DFT results

Q: What does DD-PBE0 on HSE06 geometries give for a N–H defect pair (Nᵢ–Hᵢ) in monoclinic hafnium(IV) oxide in P2₁/c (charge -1, spin 1/2, about C1 symmetry, nucleus: Hf with 7 O at 2.05 to 2.33 Å and 1 N at 2.28 Å, 2.28 Å from the atom with the most spin) (remark: this charge is never the stable one; the isotropic part lacks core polarization)?
A: The isotropic ¹⁷⁷Hf hyperfine coupling a is -18.4 MHz and the axial ¹⁷⁷Hf hyperfine coupling b (A∥ = a + 2b) is 2.09 MHz.